Calculated properties

Crystal & System & Method & Remark & Result \\
\hline
SiH(CH$_{3}$)$_{3}$(ads) → Si(CH$_{3}$)$_{3}$(ads) + H(ads) on Me-amd-precovered (2.5 nm⁻²) Ir(111) & 1.61 nm² cell, Me-amd: N,N'-dimethylacetamidinate & RPBE//rev-vdW-DF2 & the path may rise further; only an estimate, as no saddle converged & energy of the transition state relative to the gas-phase reactant 0.55 eV \\
reaction Ru(C2H5)Cp(CO)2* → Ru(cyclo[CCHCHCHCH])(C2H5)(CO)2* + H* on Ru(0001) precovered with 7.5 NH per nm² & A = 1.59 nm² & RPBE//rev-vdW-DF2 & the layer has a lower arrangement that the search missed & energy of the transition state relative to the gas-phase reactant 1.88 eV; energy of the transition state less that on the clean surface, both relative to the gas 1.74 eV \\